TiWNi<sub>6</sub> (space group P4/mmm, no. 123) by r2SCAN → net spin moment 0.00 μ_B/atom
Zr<sub>3</sub>Cu<sub>2</sub>Zn (space group Fd-3m, no. 227) by r2SCAN → net spin moment 0.00 μ_B/atom
Sr<sub>2</sub>MgP<sub>2</sub> (space group Cmc2<sub>1</sub>, no. 36) by r2SCAN+rVV10 → net spin moment 0.00 μ_B/atom
bismuth oxyselenide (space group I4/mmm, no. 139) by r2SCAN+rVV10 → net spin moment 0.00 μ_B/atom
monoclinic nickel tungsten oxide by HSE06 → net spin moment 0.00 μ_B/atom
ZrNb<sub>3</sub>In<sub>2</sub>C<sub>2</sub> (space group P3m1, no. 156) by r2SCAN → net spin moment 0.00 μ_B/atom
V5GeSi2 (space group I4/mcm) by r2SCAN → net spin moment 0.00 μ_B/atom
Li2MnO2 (space group P-3m1) by r2SCAN → net spin moment 0.00 μ_B/atom